Simulation summary

HSE06-D3(BJ)//r²SCAN+rVV10 predicts that the reaction Si3H8(g) + H* → SiH3* + Si2H6(g) (exchange with a surface group; the molecule's Si atom gives one of its own H atoms to the leaving group, and takes the surface's) at a surface Si atom on H-terminated Si(001)-(2×1) under −1.5% in-plane strain (2.29 nm² cell) (remark: not checked against measurements; a higher saddle may lie on the way) has an activation barrier (from the adsorbed state) of 1.99 eV, a transition-state energy (relative to the separated reactants) of 1.35 eV, a reverse barrier (from the adsorbed products) of 2.12 eV and an overall barrier (largest rise from any state to a later one, desorption included) of 1.99 eV.

r²SCAN+rVV10 gives the reaction N-SiH2(NHtBu)* + NH3 → N-SiH2(NH2)* + tBuNH2 (co-reactant's ligand exchange; following N-H* + SiH2(NHtBu)2 → N-SiH2(NHtBu)* + tBuNH2; the grafted Si is bonded to one NH of the surface) on β-Si3N4(0001) substrate with reactive-site densities of 6.0 NH2/nm² and 6.0 NH/nm² (1.50 nm² cell) (remark: this method missed its lab check on barriers) an activation barrier (from the adsorbed state) of 1.40 eV, a transition-state energy (relative to the separated reactants) of 1.02 eV, a reverse barrier (from the adsorbed products) of 1.49 eV and an overall barrier (largest rise from any state to a later one, desorption included) of 1.40 eV.

optB88-vdW//r²SCAN+rVV10 gives the reaction C6H6N* + H2 → aniline + H* at a full inhibitor layer of aniline (bound by aniline → C6H6N* + ½ H2; 1.9 per nm²) on bare ruthenium(0001) (1.57 nm² cell) (remark: r2SCAN+rVV10 missed its lab check on layers' densities and losses) an activation barrier (from the adsorbed state) of 0.35 eV, a transition-state energy (relative to the separated reactants) of 0.04 eV, a reaction energy (from the separated reactants to the adsorbed products) of -0.77 eV, a reaction energy (from the separated reactants to the separated products) of 1.45 eV and a desorption energy of the gaseous product of 2.22 eV.

HSE06-D3(BJ)//r²SCAN+rVV10 gives the reaction O-H* + Ta(NMe2)5 → O-Ta(NMe2)4* + HNMe2 (first ligand exchange) on α-phase Al2O3(0001) surface after hydroxylation, with an areal density of bridging OH of 15.3 nm⁻² (1.37 nm² cell) (remark: r2SCAN+rVV10 missed its lab check on barriers) an activation barrier (from the adsorbed state) of 1.37 eV, a transition-state energy (relative to the separated reactants) of 0.34 eV and a reverse barrier (from the adsorbed products) of 0.11 eV.